compound & functional & remark & result \\
\hline
Ni2Si on AlGaAs2(001) & r2SCAN & - & specific interface energy γ$_{i}$ 1.56 J/m² \\
Cu (111)/ε-TaN-structured TaN (11−20) & r2SCAN+rVV10 & - & work of interfacial separation per unit area 2.04 J/m²; work of adhesion (limited to the metal's work of cohesion) 2.04 J/m²; contact angle 84.2 degrees; vertical distance across the interface 1.98 Å \\
a-Al$_{0.6}$La$_{0.4}$O$_{1.5}$/GaN insulator-semiconductor interface & r2SCAN with hybrid band edges & a learned potential made the glass & valence-band edge of the semiconductor above that of the insulator 0.948 eV \\
fcc Al (100) on tetragonal BaMoO$_{4}$ (001) & r2SCAN+rVV10 with HSE06 band edges & this method failed a lab check: a barrier's change between two metals on one substrate & barrier height Φ$_{Bn}$ 0.661 eV; barrier height Φ$_{Bp}$ 4.86 eV \\
fcc Au (100)/tetragonal AcOBr (001) junction & r2SCAN+rVV10 & this method failed a lab check: work of separation & interface separation energy 0.451 J/m² \\
β-KBiS$_{2}$ (10-14)/half-Heusler VFeSb (110) junction & r2SCAN+rVV10 & - & interface separation energy 1.59 J/m²; shortest film–substrate distance 2.19 Å; interface dipole -1.31 eV \\
P-3m1 MgCl2(0001) on 6H SiC(0001)B & r2SCAN+rVV10 with HSE06 band edges & - & valence-band edge of the film above that of the substrate -4.08 eV; conduction-band edge of the film above that of the substrate 0.00942 eV \\
rhombohedral Zr$_{3}$O (0001)/hexagonal Hf (0001) junction & r2SCAN+rVV10 & - & interface separation energy 4.40 J/m²; shortest film–substrate distance 3.13 Å; work function of the film minus that of the substrate -0.194 eV \\